Simulation summary

| crystal | space group | system | theory | average nearest-neighbor distance ⟨dNN⟩ [Å] | minimum first-shell distance around Sn [Å] | longest Sn–neighbour distance in the first coordination sphere [Å] |
|---|---|---|---|---|---|---|
| MgSn3O4 | I4mm | +1.2% shear strain between [110] and [001] | r2SCAN+D3(BJ) | 2.120 | 2.180 | 2.274 |